Compound  System  Theory  Remark  Infrared intensity gained (per cell, as that of one line of the same height) [km/mol]
alpha-cristobalite SiO₂ (101) surface carrying 4.9 × 10¹⁴ single silanols/cm²  gain peak (mostly the umbrella of CH3 bonded to Si) in the infrared difference spectrum (after less before, reacting groups only, field normal to the surface, 20 cm-1 line width) of the step O-H* + SiMe3(OMe) → O-SiMe2(OMe)* + CH4, cell covering 1.6 square nanometres  r²SCAN+rVV10  not checked against measurements; the product may have lower forms  41
clean Mo(110) surface  gain peak (mostly the C-O stretch of O bonded to C and two Mo; the highest in wavenumber of 3 such) in the infrared difference spectrum (after less before, reacting groups only, field normal to the surface, 20 cm-1 line width) of the step Ru(dmbd)(CO)3 → Ru(dmbd)(CO)2* + CO* (dmbd = 2,3-dimethylbutadiene), cell covering 1.1 square nanometres  r²SCAN+rVV10  not checked against measurements; the product may have lower forms  13
Si(100)-(2×1), with one H on each dimer atom  gain peak (mostly the C-C stretch of CH3 bonded to C) in the infrared difference spectrum (after less before, reacting groups only, field normal to the surface, 20 cm-1 line width) of the step Si-H* + Ir(acac)3 → Si-Ir(acac)2* + Hacac, 1.2 nm² cell  r²SCAN+rVV10  not checked against measurements; the product may have lower forms  4.2
Ir(111), with a quarter layer of O in fcc hollows (2×2)  gain peak (mostly the antisymmetric C-H stretch of CH3 bonded to Pt; the lower in wavenumber of 2 such) in the infrared difference spectrum (after less before, reacting groups only, field normal to the surface, 20 cm-1 line width) of the step Pt(MeCp)Me3 → C9H15Pt* + H* (Pt(MeCp)Me3 dissociates at a C-H bond of the ring's methyl), cell covering 1.0 square nanometres  r²SCAN+rVV10  not checked against measurements; the product may have lower forms  18
clean Al(111) surface  gain peak (mostly the symmetric C-H stretch of CH3 bonded to Si) in the infrared difference spectrum (after less before, reacting groups only, field normal to the surface, 20 cm-1 line width) of the step SiMe3* → SiMe2* + Me* (earlier: SiMe3(NMe2) dissociates at its bond to NMe2), cell covering 1.1 square nanometres  r²SCAN+rVV10  not checked against measurements; the product may have lower forms  21
Si0.5Ge0.5(100)-(2×1), with one H on each dimer atom  gain peak (mostly the symmetric C-H stretch of CH3 bonded to C) in the infrared difference spectrum (after less before, reacting groups only, field normal to the surface, 20 cm-1 line width) of the step Si-H* + Hf(NEtMe)4 → Si-Hf(NEtMe)3* + HNEtMe, 1.2 nm² cell  r²SCAN+rVV10  not checked against measurements; one random arrangement of the alloy; the product may have lower forms  25
β-Si₃N₄(0001) with NH₂ and NH coverages of 6.0 and 6.0 nm⁻²  gain peak (mostly the bend of NH bonded to two Si) in the infrared difference spectrum (after less before, reacting groups only, field normal to the surface, 20 cm-1 line width) of the step N-H* + HfCl4 → N-HfCl3* + HCl, cell covering 1.5 square nanometres  r²SCAN+rVV10  not checked against measurements; the product may have lower forms  14
OH-covered monoclinic HfO₂(-111) (2.3 terminal OH nm⁻², 2.3 bridging OH nm⁻²)  gain peak (mostly the antisymmetric C-H stretch of CH3 bonded to In; the higher in wavenumber of 2 such) in the infrared difference spectrum (after less before, reacting groups only, field normal to the surface, 20 cm-1 line width) of the step O-H* + InMe3 → O-InMe2* + CH4, cell covering 1.3 square nanometres  r²SCAN+rVV10  not checked against measurements; noisy force constants; the product may have lower forms  2.3
Ru(0001), with a quarter layer of O in hcp hollows (2×2)  gain peak (mostly the symmetric C-H stretch of CH3 bonded to Al) in the infrared difference spectrum (after less before, reacting groups only, field normal to the surface, 20 cm-1 line width) of the step AlMe3 → AlMe2* + Me*, cell covering 1.0 square nanometres  r²SCAN+rVV10  not checked against measurements; the product may have lower forms  6.9